Calculated properties

| formula | symmetry | system | method | remark | result |
|---|---|---|---|---|---|
| Zr$_3$GeO$_8$ | I$\bar{4}$2m, #121 | under 1.5 GPa pressure | WC | - | mean electron mass 1.25 electron masses |
| RhCo$_4$Ir$_3$ | P4mm, #99 | - | DFT (PBEsol) | - | density of states within about 0.2 eV of the Fermi level 1.265 states/eV per atom; spin polarisation near the Fermi level -13.92 %; largest spin moment on one atom 1.668 μB |
| AgCuLi$_6$Fe$_2$ | Cm, #8 | constrained to the Fe$_2$Pd$_6$CuAg lattice | DFT (LDA) | - | net moment 0.5 μB per atom |
| BeSb$_2$ | P2$_1$/c, #14 | under 5 GPa pressure | PBEsol0 | - | computed smallest direct gap 1.640 eV |
| Ta3Nb2VAs3P3 | C2 | - | DFT (r2SCAN) | - | lattice constant a 4.763 Å; lattice constant b 11.50 Å; lattice constant c 7.521 Å; density 9.319 g/cm³; mean distance to the nearest neighbour 2.524 Å; β of the conventional cell 108.4 ° |
| Pb$_2$ZrBaO$_6$ | P4mm, #99 | - | optPBE-vdW | - | energy of formation -2.3 eV per atom |
| Ni$_3$PtFe$_2$Co$_4$ | P4mm, #99 | - | DFT (PBEsol) | - | density of states within about 0.2 eV of the Fermi level 1.102 states/eV per atom; spin polarisation near the Fermi level -64.84 %; largest spin moment on one atom 2.741 μB |
| Cr$_2$AsTe$_6$ | P$\bar{3}$1m, #162 | - | DFT (LDA) | - | volume 24 Å³ per atom |
| Cu$_3$Ir | C2/m, #12 | (001) biaxial strain, ε = -1% | PET-MAD-S 1.6 (machine-learned potential) | - | volume 12 Å³ per atom |
| Sb4MnSe8 | R-3m | - | PBEsol+DMFT | - | largest lasting moment of a d shell in the paramagnet 4.063 μB; largest instantaneous moment of a d shell 4.153 μB |
| titanium diselenide (TiSe$_2$) | P6$_3$/mmc, #194 | - | r2SCAN+rVV10 | - | density of states within about 0.2 eV of the Fermi level 0.284 states/eV per atom |
| MgHg2Te3 | Cc | - | WC | doubtful: it includes the strain energy of another functional's geometry | energy of formation -0.3 eV per atom |
| GaTi$_3$C$_2$ MAX phase | - | - | PET-OMAD-S (machine-learned potential) | - | energy of formation -0.9 eV per atom |
| Ti3Ru4Ni2Al3 | P-3m1 | P-3m1 order with 67% unlike pairs | LAK | doubtful: it includes the strain energy of another functional's geometry | energy of formation -0.8 eV per atom |
| HfFe2In | P4/mmm | - | PBEsol+DMFT | - | largest lasting moment of a d shell in the paramagnet 0.658 μB; largest instantaneous moment of a d shell 1.814 μB; mass enhancement of the quasiparticles 1.956 |
| Ni$_8$LaCaSr$_2$ | R3m, #160 | - | vdW-DF-cx | - | density of states within about 0.4 eV of the Fermi level 0.794 states/eV per atom |